Relaxed structures from a DFT study of Sb2Te3 (R-3m); tetradymite structure, in tension along [0001]

They can include metastable forms, forms that only their symmetry keeps from distorting, and reference structures, such as a clean host or a free molecule. Many lattices were held, and may come from another functional.

The crystal (Sb2Te3), relaxed in r2SCAN+rVV10 with its tensile strain held at 1% and its other strains free:
{"group": "R-3m", "cell": {"a": 4.283, "c": 31.318}, "sites": [["Sb", "6c", 0, 0, 0.3968], ["Te", "3a", 0, 0, 0], ["Te", "6c", 0, 0, 0.2154]]}

The crystal (Sb2Te3), relaxed in r2SCAN+rVV10 with its tensile strain held at 2.5% and its other strains free:
{"group": "R-3m", "cell": {"a": 4.274, "c": 31.783}, "sites": [["Sb", "6c", 0, 0, 0.3963], ["Te", "3a", 0, 0, 0], ["Te", "6c", 0, 0, 0.2166]]}

The crystal (Sb2Te3), relaxed in r2SCAN+rVV10 with its tensile strain held at 5% and its other strains free:
{"group": "R-3m", "cell": {"a": 4.26, "c": 32.559}, "sites": [["Sb", "6c", 0, 0, 0.3952], ["Te", "3a", 0, 0, 0], ["Te", "6c", 0, 0, 0.2187]]}

The crystal (Sb2Te3), relaxed in r2SCAN+rVV10 with its tensile strain held at 7.5% and its other strains free:
{"group": "R-3m", "cell": {"a": 4.252, "c": 33.334}, "sites": [["Sb", "6c", 0, 0, 0.3941], ["Te", "3a", 0, 0, 0], ["Te", "6c", 0, 0, 0.2209]]}

The crystal (Sb2Te3), relaxed in r2SCAN+rVV10 with its tensile strain held at 10% and its other strains free:
{"group": "R-3m", "cell": {"a": 4.25, "c": 34.109}, "sites": [["Sb", "6c", 0, 0, 0.3927], ["Te", "3a", 0, 0, 0], ["Te", "6c", 0, 0, 0.2234]]}

The crystal (Sb2Te3), relaxed in r2SCAN+rVV10 with its tensile strain held at 12.5% and its other strains free:
{"group": "R-3m", "cell": {"a": 4.247, "c": 34.884}, "sites": [["Sb", "6c", 0, 0, 0.3915], ["Te", "3a", 0, 0, 0], ["Te", "6c", 0, 0, 0.2257]]}

The crystal (Sb2Te3), relaxed in r2SCAN+rVV10 with its tensile strain held at 15% and its other strains free:
{"group": "R-3m", "cell": {"a": 4.248, "c": 35.66}, "sites": [["Sb", "6c", 0, 0, 0.3902], ["Te", "3a", 0, 0, 0], ["Te", "6c", 0, 0, 0.2282]]}

The crystal (Sb2Te3), relaxed in r2SCAN+rVV10 with its tensile strain held at 8.75% and its other strains free:
{"group": "R-3m", "cell": {"a": 4.249, "c": 33.722}, "sites": [["Sb", "6c", 0, 0, 0.3935], ["Te", "3a", 0, 0, 0], ["Te", "6c", 0, 0, 0.2221]]}

The crystal (Sb2Te3), relaxed in rev-vdW-DF2 with its tensile strain held at 1% and its other strains free:
{"group": "R-3m", "cell": {"a": 4.312, "c": 30.866}, "sites": [["Sb", "6c", 0, 0, 0.398], ["Te", "3a", 0, 0, 0], ["Te", "6c", 0, 0, 0.213]]}

The crystal (Sb2Te3), relaxed in rev-vdW-DF2 with its tensile strain held at 2.5% and its other strains free:
{"group": "R-3m", "cell": {"a": 4.3, "c": 31.325}, "sites": [["Sb", "6c", 0, 0, 0.3975], ["Te", "3a", 0, 0, 0], ["Te", "6c", 0, 0, 0.2141]]}

The crystal (Sb2Te3), relaxed in rev-vdW-DF2 with its tensile strain held at 5% and its other strains free:
{"group": "R-3m", "cell": {"a": 4.285, "c": 32.089}, "sites": [["Sb", "6c", 0, 0, 0.3964], ["Te", "3a", 0, 0, 0], ["Te", "6c", 0, 0, 0.2162]]}

The crystal (Sb2Te3), relaxed in rev-vdW-DF2 with its tensile strain held at 7.5% and its other strains free:
{"group": "R-3m", "cell": {"a": 4.274, "c": 32.853}, "sites": [["Sb", "6c", 0, 0, 0.3953], ["Te", "3a", 0, 0, 0], ["Te", "6c", 0, 0, 0.2186]]}

The crystal (Sb2Te3), relaxed in rev-vdW-DF2 with its tensile strain held at 12.5% and its other strains free:
{"group": "R-3m", "cell": {"a": 4.265, "c": 34.381}, "sites": [["Sb", "6c", 0, 0, 0.3927], ["Te", "3a", 0, 0, 0], ["Te", "6c", 0, 0, 0.2234]]}

The crystal (Sb2Te3), relaxed in rev-vdW-DF2 with its tensile strain held at 15% and its other strains free:
{"group": "R-3m", "cell": {"a": 4.265, "c": 35.145}, "sites": [["Sb", "6c", 0, 0, 0.3914], ["Te", "3a", 0, 0, 0], ["Te", "6c", 0, 0, 0.2258]]}

The crystal (Sb2Te3), relaxed in rev-vdW-DF2 with its tensile strain held at 8.75% and its other strains free:
{"group": "R-3m", "cell": {"a": 4.27, "c": 33.235}, "sites": [["Sb", "6c", 0, 0, 0.3947], ["Te", "3a", 0, 0, 0], ["Te", "6c", 0, 0, 0.2197]]}

The crystal (Sb2Te3), relaxed in rev-vdW-DF2 with its tensile strain held at 10.96% and its other strains free:
{"group": "R-3m", "cell": {"a": 4.267, "c": 33.91}, "sites": [["Sb", "6c", 0, 0, 0.3935], ["Te", "3a", 0, 0, 0], ["Te", "6c", 0, 0, 0.2219]]}

The crystal (Sb2Te3), relaxed in rev-vdW-DF2 with its tensile strain held at 10% and its other strains free:
{"group": "R-3m", "cell": {"a": 4.268, "c": 33.617}, "sites": [["Sb", "6c", 0, 0, 0.394], ["Te", "3a", 0, 0, 0], ["Te", "6c", 0, 0, 0.221]]}

The crystal (Sb2Te3), relaxed in rev-vdW-DF2 with its tensile strain held at 9.38% and its other strains free:
{"group": "R-3m", "cell": {"a": 4.269, "c": 33.427}, "sites": [["Sb", "6c", 0, 0, 0.3943], ["Te", "3a", 0, 0, 0], ["Te", "6c", 0, 0, 0.2203]]}

The crystal (Sb2Te3), relaxed in rev-vdW-DF2 with its tensile strain held at 11.65% and its other strains free:
{"group": "R-3m", "cell": {"a": 4.266, "c": 34.121}, "sites": [["Sb", "6c", 0, 0, 0.3932], ["Te", "3a", 0, 0, 0], ["Te", "6c", 0, 0, 0.2226]]}
